crystal & space group & theory & remark & result \\
\hline
RbCrPuO$_6$ & P2$_1$, no. 4 & r2SCAN+U & - & energy above hull 41 meV/atom; density 4.70 g/cm³ \\
CaCuV2O7 & P2/c & r2SCAN shifted to the HSE06 gap & - & refractive index at long wavelengths 1.96; electronic permittivity 3.86; refractive index at 589 nm 2.02; birefringence at long wavelengths 0.208; birefringence at 589 nm 0.239; Abbe number 25 \\
Tb(HSeO$_3$)(SeO$_3$)·2H$_2$O & P2$_1$2$_1$2$_1$, no. 19 & r2SCAN+rVV10 & - & volume 11.3 Å³/atom \\
K2CaNpF8 & I-4m2 & r2SCAN & - & magnetisation 0.19 T \\
RaCuTe$_2$O$_7$ & Ama2, no. 40 & r2SCAN & - & energy of formation -1.51 eV/atom \\
Ba2Pt6ZnP & R-3m & r2SCAN & - & reflectance (450 nm) 51 %; reflectance (550 nm) 48 %; reflectance (633 nm) 48 %; reflectance (650 nm) 48 % \\
cubic potassium hexabromostannate & Fm$\bar{3}$m, no. 225 & HSE06 & - & computed band gap 2.16 eV \\
Sc$_3$Pt$_4$Zn & P4/mmm, no. 123 & r2SCAN & - & mean Bader basin volume (Sc) 9.8 Å³; mean Bader basin volume (Pt) 23.3 Å³; mean Bader basin volume (Zn) 11.7 Å³ \\
Ag$_8$Ga$_2$Al$_3$ & C2/m, no. 12 & r2SCAN & - & mean Bader basin volume (Ag) 20.3 Å³; mean Bader basin volume (Ga) 16.0 Å³; mean Bader basin volume (Al) 11.7 Å³ \\
Mn$_2$Co$_3$Ge & Cmmm, no. 65 & r2SCAN & metallic, and in good metals electrons carry most of the heat & bulk over shear modulus 1.67; longitudinal sound speed 6.11 km/s; transverse sound speed 3.52 km/s; mean sound speed 3.91 km/s; Debye temperature 514 K; minimum lattice thermal conductivity 1.4 W/(m K) \\
monoclinic Fe2PdI8 & C2/m & r2SCAN+U+rVV10 shifted to the HSE06 gap & - & refractive index at long wavelengths 2.45; electronic permittivity 5.98; refractive index at 589 nm 3.30; birefringence at long wavelengths 0.271; birefringence at 589 nm 0.595; onset of direct absorption at 1 per μm 1.91 eV \\
Sc$_3$Zn$_7$Ga$_4$ & C2/m, no. 12 & r2SCAN & - & permittivity at 633 nm (ε1) 0.05; permittivity at 633 nm (ε2) 26 \\